According to GAM, U-site Os in Ba2UZnO6 (Fm-3m) (on 1 of 4 sublattice sites) has a total magnetic moment per cell of 1.997 μ_B and a largest local spin magnetic moment μ_spin of 1.292 μ_B. According to PBE0, the neutral S vacancy in ScAsS (P4/nmm) (48-atom supercell) (remark: doubtful: the moment doesn't fit the electron count, so bands are partly filled on this k-mesh) has a total magnetic moment per cell of 0.750 μ_B and a largest local spin magnetic moment μ_spin of 0.075 μ_B.